DFT results

DD-RSH-CAM run on c-boron nitride, molybdenum substituting for boron (MoB) finished: dNN(Mo–N) at q = -1 = 1.88 Å, Mo off-site displacement, q = -1 = 0.12 Å
DD-RSH-CAM run on monoclinic Al7BN8 (space group Cm, #8), molybdenum substituting for aluminum (MoAl), an ordered alloy, on the 4b site with 4 N neighbours at a mean 1.90 Å finished: dNN(Mo–N) at q = 0 = 1.99 Å, Mo off-site displacement, q = 0 = 0.21 Å, dNN(Mo–N) at q = -1 = 2.10 Å, Mo off-site displacement, q = -1 = 0.30 Å, dNN(Mo–N) at q = -2 = 2.10 Å, Mo off-site displacement, q = -2 = 0.31 Å